Simulation summary

According to r²SCAN, Pu₃F₈ (space group Pm3̄m) has a ΔHf of -4.00 eV per atom.

At the r²SCAN level, Sr₂Rh₂Ga₃ (space group C2/m) shows a ΔHf of -0.66 eV per atom.